Relaxed structures from a DFT study of the Zn vacancy at the threading screw (c-type) dislocation in ZnO (P63mc)

They can include metastable forms and reference structures, such as a clean host or a free molecule. Learned potentials proposed many of the starting structures, and made any amorphous part.

The defect in the dipole's cell (O336Zn335, charge +1, net moment 1 μB), relaxed in r2SCAN:
671
Lattice="17.7143 -19.567 2.6031 20.9673 19.567 -2.603 0 0 10.4225" pbc="T T T"
O 27.647 12.093 -1.484
O 18.024 12.151 -1.425
O 16.432 14.938 -1.449
O 21.223 12.137 -1.279
O 24.444 12.11 -1.299
O 19.606 14.977 -1.185
Zn 14.756 10.278 -1.088
O 22.832 14.946 -1.114
Zn 16.398 7.509 -0.871
Zn 27.702 10.215 -0.9
Zn 16.366 13.051 -0.891
O 21.21 17.765 -0.852
Zn 26.114 7.398 -0.757
Zn 17.997 10.279 -0.812
Zn 19.612 7.463 -0.677
Zn 24.477 10.226 -0.715
Zn 21.228 10.254 -0.687
Zn 26.089 13.027 -0.706
Zn 19.6 13.069 -0.67
Zn 17.996 4.672 -0.588
Zn 22.861 7.443 -0.637
Zn 22.846 13.037 -0.607
Zn 17.962 15.86 -0.584
Zn 24.505 4.632 -0.51
Zn 21.241 4.666 -0.475
Zn 21.218 15.836 -0.423
Zn 19.63 1.891 -0.236
Zn 22.877 1.877 -0.212
O 35.631 1.881 -0.246
O 5.129 4.657 -0.121
Zn 24.444 -0.892 0.144
Zn 1.878 0.898 0.085
Zn 5.117 0.889 0.084
Zn 37.312 0.9 0.134
O 32.27 1.828 0.144
O 8.308 4.785 0.072
Zn 14.595 -0.885 0.175
Zn 8.316 0.85 0.178
O 9.769 2.133 0.161
Zn 27.675 -0.888 0.285
Zn 33.993 0.937 0.315
O 33.999 4.611 0.261
O 9.998 7.481 0.402
Zn 16.334 -3.664 0.511
Zn 6.735 3.671 0.487
O 11.602 10.293 0.547
Zn 26.031 -3.678 0.557
O 11.653 4.666 0.588
O 30.985 -4.603 0.662
Zn 11.543 1.547 0.741
O 30.82 4.602 0.795
Zn 8.289 6.591 0.84
O 13.221 7.495 0.769
Zn 27.611 -6.541 0.924
Zn 13.123 -3.595 0.851
Zn 30.855 -1.532 0.919
Zn 9.837 3.932 0.908
O 14.811 10.316 0.895
Zn 29.166 -3.876 0.979
Zn 32.49 3.552 1.03
O 29.249 7.413 0.951
O 8.275 -4.632 1.088
O 32.733 -1.899 1.06
O 13.449 2.009 1.071
O 14.841 4.718 1.126
O 16.431 7.5 1.11
O 27.636 10.219 1.08
O 16.388 13.168 1.091
Zn 11.557 -6.512 1.243
O 9.953 -1.72 1.195
O 27.672 4.573 1.241
Zn 11.547 6.545 1.201
O 26.053 7.407 1.225
O 18.016 10.321 1.169
Zn 30.866 -6.484 1.305
O 22.837 7.441 1.345
O 19.617 7.463 1.305
O 21.222 10.277 1.294
O 24.439 10.254 1.267
O 19.61 13.114 1.311
O 26.036 13.076 1.277
Zn 9.947 -9.348 1.397
O 5.093 -4.632 1.399
O 29.319 1.702 1.42
O 18 4.631 1.395
Zn 30.925 6.475 1.392
Zn 13.143 9.365 1.366
O 22.824 13.082 1.374
O 17.983 15.924 1.398
Zn 9.966 -3.699 1.503
O 21.224 4.63 1.508
O 24.459 4.608 1.474
Zn 14.733 12.175 1.521
Zn 8.345 -6.529 1.616
O 6.706 -1.821 1.573
Zn 13.154 3.842 1.641
Zn 14.759 6.608 1.639
Zn 29.304 9.288 1.56
O 21.205 15.897 1.559
Zn 32.484 -3.763 1.678
O 3.488 -1.817 1.73
O 35.675 -1.753 1.661
O 16.358 1.784 1.657
O 19.596 1.819 1.748
O 26.072 1.803 1.695
Zn 29.345 3.687 1.729
Zn 16.364 9.378 1.687
O 22.84 1.817 1.773
Zn 27.706 6.483 1.759
Zn 26.066 9.286 1.818
Zn 27.661 12.064 1.754
Zn 17.949 12.18 1.815
Zn 16.279 15.009 1.796
Zn 17.973 6.54 1.894
Zn 19.584 9.348 1.881
Zn 22.829 9.326 1.928
Zn 24.447 12.11 1.932
Zn 6.753 -3.752 1.998
Zn 16.339 3.738 1.986
Zn 21.211 6.539 2.011
Zn 24.457 6.518 1.974
Zn 21.198 12.133 1.952
O 17.92 -0.985 2.08
O 21.194 -0.97 2.079
O 24.459 -0.972 2.131
O 1.879 0.977 2.07
O 5.139 0.98 2.074
O 37.3 0.99 2.117
Zn 26.097 3.738 2.11
Zn 19.562 14.936 2.053
Zn 22.82 14.908 2.117
Zn 3.502 -3.743 2.162
O 14.557 -1.044 2.213
O 8.362 1.011 2.181
Zn 19.586 3.748 2.177
Zn 22.837 3.743 2.21
O 27.707 -0.996 2.27
Zn 34 -0.968 2.336
Zn 8.255 -0.926 2.268
Zn 11.052 -0.639 2.254
Zn 14.636 0.965 2.274
O 33.971 1.037 2.333
O 19.587 -14.915 2.435
O 19.564 -3.75 2.361
O 22.822 -3.743 2.386
Zn 5.119 -0.962 2.431
Zn 30.459 0.656 2.417
Zn 17.962 0.955 2.45
Zn 27.617 0.953 2.449
Zn 21.188 17.694 2.375
O 16.32 -14.919 2.546
O 21.195 -6.524 2.548
O 16.312 -3.755 2.492
O 26.074 -3.743 2.543
Zn 1.878 -0.955 2.477
Zn 37.304 -0.953 2.471
Zn 21.207 0.96 2.493
Zn 24.449 0.965 2.503
O 6.76 3.762 2.479
O 17.958 -12.137 2.633
O 21.209 -12.118 2.593
O 19.579 -9.328 2.633
O 17.951 -6.537 2.603
O 24.449 -6.523 2.648
O 24.429 -12.069 2.708
O 22.817 -9.302 2.662
O 11.549 1.122 2.685
O 14.697 -12.148 2.833
O 16.335 -9.357 2.756
O 26.075 -9.315 2.846
O 14.714 -6.583 2.812
O 13.07 -3.804 2.841
Zn 16.286 -1.806 2.843
Zn 19.557 -1.826 2.794
Zn 22.809 -1.822 2.823
O 30.869 -1.13 2.814
Zn 3.511 1.828 2.795
O 8.358 6.585 2.818
O 27.679 -6.532 2.903
O 29.271 -3.797 2.931
Zn 6.726 1.83 2.9
Zn 35.714 1.816 2.914
O 9.961 3.863 2.862
Zn 17.979 -15.881 3.015
Zn 21.214 -15.887 2.983
O 13.094 -9.341 3.027
Zn 26.034 -1.818 2.955
O 32.442 3.675 3.043
Zn 17.961 -4.627 3.112
Zn 21.185 -4.621 3.058
Zn 24.41 -4.62 3.149
Zn 5.11 4.639 3.099
Zn 14.743 -15.881 3.2
Zn 19.599 -13.083 3.179
Zn 22.817 -13.078 3.218
O 11.472 -12.145 3.163
Zn 19.586 -7.444 3.22
Zn 22.799 -7.424 3.248
O 11.482 -6.524 3.225
Zn 9.826 1.932 3.204
O 11.611 6.52 3.185
Zn 16.369 -13.085 3.298
Zn 17.988 -10.277 3.299
Zn 21.201 -10.259 3.256
Zn 16.381 -7.474 3.345
O 30.922 -6.444 3.287
Zn 14.766 -4.681 3.309
O 13.213 9.333 3.347
Zn 24.404 -10.221 3.372
O 9.88 -9.337 3.377
Zn 26.011 -7.441 3.431
Zn 13.186 -1.939 3.4
Zn 29.114 -1.895 3.35
Zn 8.265 4.697 3.375
O 30.855 6.452 3.375
Zn 14.76 -10.283 3.494
Zn 27.577 -4.654 3.451
O 9.758 -3.846 3.474
Zn 34.136 4.619 3.458
O 29.246 9.267 3.544
O 14.805 12.178 3.5
Zn 13.142 -13.109 3.57
Zn 27.649 -10.218 3.625
Zn 13.159 -7.466 3.646
O 8.245 -6.564 3.599
O 32.469 -3.526 3.641
Zn 32.63 1.832 3.563
O 13.152 3.603 3.612
O 14.796 6.487 3.616
Zn 9.934 7.474 3.619
Zn 29.248 -7.402 3.738
O 29.216 3.671 3.704
O 27.643 6.46 3.745
O 16.404 9.331 3.665
O 27.623 12.08 3.735
Zn 11.551 -10.283 3.814
Zn 11.537 -4.634 3.811
Zn 11.486 4.661 3.842
O 26.029 9.278 3.8
Zn 11.547 10.303 3.779
O 17.971 12.195 3.796
O 16.313 15.1 3.775
Zn 30.808 -4.588 3.908
O 18.003 6.491 3.874
O 19.599 9.333 3.862
O 22.82 9.312 3.91
O 24.428 12.126 3.914
O 21.199 12.152 3.935
Zn 9.945 -7.473 4.017
O 6.671 -3.657 3.99
O 11.338 -1.38 3.963
O 16.382 3.663 3.966
Zn 30.938 4.599 3.993
O 21.215 6.501 3.992
O 24.433 6.475 3.956
Zn 13.131 7.475 4.015
O 19.559 15 4.039
O 3.457 -3.68 4.144
O 26.054 3.656 4.096
Zn 14.749 10.304 4.123
O 22.814 14.959 4.1
O 30.913 1.095 4.215
O 19.603 3.692 4.157
O 22.828 3.686 4.191
Zn 29.317 7.411 4.179
Zn 9.55 -2.148 4.342
O 33.985 -0.877 4.324
O 8.172 -0.795 4.25
O 14.627 0.848 4.277
Zn 12.792 1.741 4.331
Zn 14.698 4.634 4.317
Zn 16.353 7.471 4.335
Zn 27.688 10.205 4.322
Zn 16.32 13.17 4.289
Zn 8.266 -4.774 4.369
Zn 32.117 -1.689 4.402
O 5.051 -0.88 4.412
O 17.95 0.901 4.428
O 27.669 0.876 4.415
Zn 17.962 10.304 4.39
O 21.175 17.777 4.36
O 1.839 -0.89 4.459
O 37.273 -0.883 4.454
O 21.209 0.908 4.475
O 24.454 0.9 4.486
Zn 27.701 4.661 4.509
Zn 26.079 7.43 4.466
Zn 19.583 7.472 4.53
Zn 24.456 10.244 4.501
Zn 21.206 10.265 4.526
Zn 26.076 13.04 4.508
Zn 19.572 13.082 4.543
Zn 5.095 -4.664 4.625
Zn 17.946 4.662 4.625
Zn 22.835 7.456 4.577
Zn 22.828 13.048 4.608
Zn 17.913 15.895 4.64
Zn 29.225 2.017 4.708
Zn 21.207 4.672 4.735
Zn 24.46 4.654 4.703
O 16.349 -1.874 4.833
O 19.594 -1.869 4.777
O 22.856 -1.864 4.805
Zn 35.617 -1.878 4.847
O 3.523 1.877 4.778
Zn 16.252 1.87 4.786
Zn 21.194 15.846 4.787
Zn 6.67 -1.877 4.894
O 26.142 -1.841 4.938
O 6.817 1.869 4.886
O 35.688 1.874 4.906
O 17.965 -15.811 4.996
O 21.221 -15.814 4.965
O 21.214 -4.643 5.039
Zn 3.463 -1.884 4.968
Zn 19.565 1.889 4.967
Zn 22.825 1.887 5.009
Zn 26.072 1.884 4.981
O 17.957 -4.653 5.093
O 24.483 -4.631 5.132
O 10.138 1.898 5.135
O 5.157 4.651 5.083
O 14.711 -15.815 5.181
O 19.597 -13.035 5.159
O 22.842 -13.02 5.201
O 21.216 -10.231 5.236
O 19.589 -7.443 5.201
O 22.842 -7.421 5.228
O 16.342 -13.042 5.278
O 17.978 -10.261 5.278
O 16.368 -7.501 5.325
O 14.781 -4.781 5.291
O 29.448 -1.788 5.257
Zn 17.974 -0.881 5.3
Zn 21.213 -0.889 5.307
Zn 1.901 0.901 5.3
Zn 5.156 0.893 5.302
Zn 37.35 0.888 5.345
O 8.414 4.668 5.347
Zn 17.985 -17.735 5.42
O 24.459 -10.206 5.351
O 26.096 -7.422 5.409
O 27.742 -4.611 5.421
O 13.321 -2.126 5.376
Zn 24.465 -0.883 5.361
Zn 14.774 -0.841 5.391
Zn 34.209 0.761 5.438
Zn 8.495 0.891 5.385
O 34.044 4.632 5.446
O 14.718 -10.266 5.476
Zn 27.763 -0.846 5.499
O 13.098 -13.063 5.552
O 27.715 -10.218 5.606
O 13.09 -7.478 5.632
Zn 19.587 -3.674 5.593
Zn 22.824 -3.673 5.616
O 32.547 1.81 5.644
O 10.014 7.472 5.601
Zn 19.605 -14.937 5.666
O 29.344 -7.402 5.719
Zn 16.354 -3.664 5.703
Zn 6.754 3.671 5.717
Zn 16.378 -14.945 5.78
Zn 21.209 -12.113 5.824
O 11.488 -10.291 5.797
Zn 17.98 -6.486 5.829
Zn 21.202 -6.475 5.782
O 11.436 -4.66 5.81
Zn 26.056 -3.643 5.782
O 11.643 4.663 5.816
O 11.605 10.292 5.76
Zn 17.994 -12.138 5.866
Zn 19.595 -9.3 5.864
Zn 22.81 -9.278 5.899
Zn 24.435 -6.466 5.882
O 30.956 -4.547 5.882
Zn 24.406 -12.082 5.954
Zn 16.387 -9.349 5.991
O 9.869 -7.487 6.002
Zn 11.546 -1.539 5.956
O 30.826 4.576 5.98
Zn 8.344 6.512 6.035
O 13.211 7.477 5.993
Zn 14.769 -12.142 6.058
Zn 26.043 -9.283 6.079
Zn 14.8 -6.585 6.063
Zn 27.659 -6.457 6.13
Zn 13.254 -3.924 6.127
Zn 29.264 -3.528 6.125
Zn 9.967 3.602 6.055
O 14.811 10.309 6.104
O 29.253 7.411 6.161
Zn 13.156 -9.342 6.258
O 8.247 -4.709 6.347
O 9.639 -2.001 6.287
Zn 31.021 0.347 6.292
Zn 32.544 3.686 6.278
O 14.819 4.637 6.291
O 16.416 7.476 6.314
O 27.654 10.249 6.302
O 16.404 13.154 6.274
Zn 11.561 -12.154 6.405
Zn 11.544 -6.536 6.428
O 32.227 -1.382 6.425
O 13.14 1.726 6.403
Zn 11.535 6.518 6.436
O 26.076 7.401 6.448
O 18.015 10.309 6.371
Zn 30.855 -6.411 6.526
O 27.739 4.535 6.493
O 19.622 7.462 6.513
O 21.229 10.279 6.506
O 24.452 10.254 6.481
O 19.612 13.123 6.522
O 26.054 13.086 6.488
Zn 9.948 -9.353 6.609
O 5.082 -4.618 6.607
O 29.414 1.641 6.61
O 18.004 4.637 6.611
Zn 30.919 6.457 6.595
O 22.85 7.437 6.559
Zn 13.147 9.352 6.572
O 22.837 13.083 6.587
O 17.993 15.976 6.625
Zn 13.127 3.705 6.707
O 21.241 4.628 6.719
O 24.489 4.592 6.687
Zn 14.746 12.171 6.716
Zn 32.346 -3.439 6.75
O 35.601 -1.721 6.842
O 16.39 1.827 6.785
Zn 14.748 6.535 6.811
Zn 29.31 9.288 6.772
O 21.226 15.899 6.765
Zn 8.329 -6.598 6.866
Zn 9.935 -3.834 6.86
O 6.725 -1.775 6.869
Zn 16.361 9.357 6.885
O 3.477 -1.806 6.952
O 19.614 1.824 6.952
O 22.876 1.81 6.992
O 26.166 1.753 6.962
Zn 29.416 3.599 7.004
Zn 27.726 6.464 6.985
Zn 26.085 9.294 7.031
Zn 27.703 12.112 6.96
Zn 17.959 12.166 7.015
Zn 16.333 14.968 6.991
Zn 17.974 6.548 7.101
Zn 19.588 9.348 7.088
Zn 22.838 9.326 7.139
Zn 24.466 12.116 7.141
Zn 6.745 -3.729 7.2
Zn 16.342 3.76 7.206
Zn 21.218 6.539 7.22
Zn 24.472 6.509 7.187
Zn 21.205 12.139 7.162
O 17.956 -0.973 7.29
O 21.221 -0.969 7.291
O 24.493 -0.982 7.344
O 1.882 0.981 7.283
O 5.162 0.993 7.287
O 37.287 1.002 7.329
Zn 26.128 3.706 7.319
Zn 22.842 14.912 7.325
Zn 19.573 14.95 7.255
O 17.974 -17.687 7.402
Zn 3.491 -3.736 7.38
O 14.731 -1.005 7.395
Zn 33.94 -0.883 7.442
O 8.529 1.05 7.422
O 34.044 1.094 7.444
Zn 22.855 3.74 7.423
Zn 19.597 3.752 7.381
Zn 8.45 -0.957 7.487
O 27.809 -1.033 7.508
Zn 12.044 0.645 7.463
Zn 14.842 0.932 7.48
O 19.6 -14.917 7.647
O 19.582 -3.746 7.575
O 22.838 -3.747 7.596
Zn 27.846 0.945 7.649
Zn 17.98 0.97 7.646
Zn 21.235 17.695 7.586
O 16.331 -3.755 7.695
Zn 1.856 -0.952 7.689
Zn 5.117 -0.948 7.656
Zn 37.257 -0.944 7.673
Zn 21.229 0.963 7.701
Zn 24.502 0.956 7.716
O 6.772 3.76 7.698
O 16.326 -14.927 7.761
O 17.965 -12.14 7.846
O 21.224 -12.125 7.805
O 19.587 -9.333 7.845
O 17.96 -6.543 7.812
O 21.207 -6.531 7.761
O 26.091 -3.74 7.761
O 24.471 -12.109 7.93
O 22.835 -9.318 7.877
O 24.459 -6.523 7.86
O 11.544 -1.115 7.898
O 14.709 -12.139 8.04
O 16.342 -9.358 7.97
O 14.733 -6.578 8.041
Zn 19.587 -1.821 8.011
Zn 22.838 -1.823 8.033
Zn 3.524 1.832 8.001
O 10.018 3.809 8.045
O 8.37 6.586 8.012
O 26.086 -9.312 8.057
O 27.705 -6.51 8.106
O 13.132 -3.856 8.08
O 29.355 -3.683 8.12
Zn 16.368 -1.822 8.115
Zn 26.097 -1.806 8.144
Zn 6.799 1.812 8.05
Zn 17.991 -15.882 8.228
Zn 21.232 -15.883 8.194
O 13.095 -9.34 8.239
Zn 35.721 1.826 8.194
O 32.441 3.671 8.239
Zn 17.982 -4.634 8.313
Zn 21.203 -4.625 8.268
Zn 5.121 4.627 8.32
Zn 14.756 -15.909 8.417
Zn 19.608 -13.084 8.392
Zn 22.833 -13.083 8.433
O 11.477 -12.152 8.387
Zn 19.596 -7.449 8.431
O 11.482 -6.512 8.413
Zn 24.433 -4.619 8.364
Zn 13.267 -1.924 8.418
O 11.607 6.528 8.419
Zn 16.374 -13.09 8.507
Zn 17.995 -10.281 8.514
Zn 21.211 -10.264 8.467
Zn 22.815 -7.434 8.457
O 30.926 -6.431 8.511
O 30.887 0.565 8.46
Zn 8.321 4.685 8.513
Zn 24.429 -10.246 8.577
O 9.883 -9.323 8.59
Zn 16.399 -7.481 8.572
Zn 26.037 -7.428 8.627
Zn 14.829 -4.689 8.594
Zn 27.662 -4.606 8.586
Zn 29.294 -1.79 8.557
Zn 32.555 1.762 8.628
Zn 9.903 1.945 8.607
O 30.854 6.421 8.58
O 13.212 9.338 8.554
Zn 14.765 -10.278 8.71
O 32.538 -3.561 8.738
O 13.332 3.851 8.678
Zn 34.133 4.597 8.703
O 14.825 12.145 8.699
Zn 13.163 -13.095 8.79
Zn 27.654 -10.231 8.832
Zn 13.159 -7.463 8.848
O 8.297 -6.478 8.842
O 9.942 -3.595 8.831
O 14.847 6.569 8.794
Zn 9.929 7.467 8.84
O 29.253 9.253 8.753
Zn 29.256 -7.4 8.947
O 16.428 9.349 8.866
Zn 11.551 -10.282 9.028
O 29.331 3.48 8.989
Zn 11.553 4.639 9.011
O 27.678 6.393 8.966
O 26.053 9.257 9.011
Zn 11.539 10.281 8.988
Zn 11.608 -4.652 9.063
Zn 30.854 -4.563 9.09
O 30.965 -0.775 9.123
O 18.025 6.497 9.085
O 19.626 9.316 9.069
O 22.839 9.298 9.119
Zn 9.963 -7.461 9.249
O 6.71 -3.655 9.18
O 11.752 1.387 9.171
O 16.421 3.665 9.198
Zn 30.97 4.58 9.239
O 21.238 6.492 9.2
O 24.456 6.457 9.165
Zn 13.146 7.478 9.207
O 26.091 3.625 9.296
O 3.488 -3.682 9.359
O 19.637 3.688 9.363
O 22.859 3.679 9.402
Zn 29.327 7.397 9.394
Zn 8.394 -4.623 9.536
Zn 32.706 -1.831 9.523
Zn 10.303 -1.732 9.544
O 8.467 -0.841 9.489
O 34.219 -0.669 9.454
O 14.918 0.801 9.462
Zn 13.54 2.155 9.549
O 5.144 -0.892 9.634
O 18.04 0.888 9.627
Zn 14.824 4.781 9.571
O 1.889 -0.895 9.669
O 37.347 -0.862 9.653
O 27.824 0.814 9.652
O 21.255 0.9 9.682
O 24.508 0.888 9.697
Zn 27.784 4.557 9.681
Zn 5.142 -4.65 9.836
Zn 29.607 1.7 9.83
Zn 6.841 -1.86 9.996
O 19.567 -1.869 9.993
O 22.836 -1.87 10.016
O 3.497 1.877 9.983
O 6.742 1.881 10.04
O 16.272 -1.862 10.101
O 26.097 -1.88 10.132
Zn 35.695 -1.812 10.099
Zn 26.182 1.837 10.126
Zn 16.421 1.885 10.105
O 17.967 -15.811 10.208
O 21.226 -15.81 10.174
O 21.193 -4.645 10.249
Zn 3.528 -1.879 10.168
O 17.927 -4.649 10.298
O 24.449 -4.65 10.345
O 12.95 -1.892 10.35
O 14.713 -15.814 10.399
O 19.59 -13.031 10.371
O 22.837 -13.032 10.413
O 21.204 -10.235 10.447
O 19.569 -7.44 10.412
O 22.82 -7.431 10.436
O 16.339 -13.036 10.486
O 17.96 -10.246 10.492
O 16.326 -7.461 10.549
Zn 17.935 -0.885 10.516
Zn 21.195 -0.894 10.517
Zn 17.982 -17.736 10.633
O 24.442 -10.224 10.554
O 26.056 -7.464 10.607
O 14.674 -4.665 10.565
O 27.654 -4.725 10.569
O 29.245 -2.08 10.562
O 14.71 -10.265 10.69
O 13.099 -13.082 10.771
O 27.705 -10.227 10.815
O 13.075 -7.472 10.83
Zn 19.566 -3.677 10.802
Zn 22.804 -3.678 10.826
Zn 19.608 -14.936 10.876
O 29.328 -7.422 10.932
Zn 16.381 -14.937 10.985
Zn 21.208 -12.117 11.035
O 11.486 -10.294 11.008
Zn 17.964 -6.481 11.046
Zn 21.187 -6.478 10.991
O 11.448 -4.66 11.037
Zn 17.988 -12.127 11.075
Zn 19.587 -9.298 11.076
Zn 22.802 -9.288 11.105
Zn 24.415 -6.483 11.089
Zn 24.411 -12.102 11.151
Zn 16.367 -9.321 11.2
O 9.881 -7.476 11.227
Zn 14.764 -12.142 11.274
Zn 26.023 -9.315 11.287
Zn 14.745 -6.506 11.258
Zn 13.15 -9.33 11.468
Zn 11.555 -12.162 11.604
O 17.953 -17.685 12.615
